r²SCAN predicts that TbGaAl in P-6m2 has a cell volume per atom of 20.6 Å^3/atom.

r²SCAN gives BiTiWO6 in F-43m a cell volume per atom of 12.9 Å^3/atom.

HSE06+D3 gives Al4GeP4S in P3m1 a cell volume per atom of 20.4 Å^3/atom.

r²SCANh gives Cs4TlZr7Ti4Nb7O42 in P1 a cell volume per atom of 17.1 Å^3/atom.